DFT results

Crystal & Space group & Case & Functional & Remark & Surface energy γ [J/m2] & expt. \\
\hline
(110)-oriented ZnPtY surface & No. 107 & film thickness 12.4 Å & revPBE & doubtful: it includes the strain energy of another functional's geometry & 0.67 & - \\
Au & Im-3m & (110) surface, 9.2 Å film & PW91 & doubtful: it includes the strain energy of another functional's geometry & 0.65 & Au (Fm-3m): mean surface energy 1.41 J/m² (near melting point) \\
Al5GaSb6 & Cm & (010) surface, 6.6 Å film & r2SCAN meta-GGA & - & 0.69 & - \\
(010)-oriented Cu$_{5}$Ni surface & No. 12 & film thickness 15.1 Å & DFT (PBEsol) & - & 1.95 & - \\
(0001)-oriented CoFe$_{4}$ surface & No. 166 & film thickness 4.1 Å & SevenNet-l3i5 (machine-learned potential) & doubtful & 2.12 & - \\
(001)-oriented NbTa$_{2}$Ge$_{3}$Si$_{3}$ surface & No. 5 & film thickness 13.3 Å & PET-OMat-S (machine-learned potential) & - & 1.71 & - \\
MgPbS2 & Pmmn & (010) surface, 17.1 Å film & PET-OMAD-S (machine-learned potential) & - & 0.18 & - \\
K3AuGe4 & Pmmn & (100) surface, 16.4 Å film & r2SCAN meta-GGA & doubtful: it includes the strain energy of another functional's geometry & 0.37 & - \\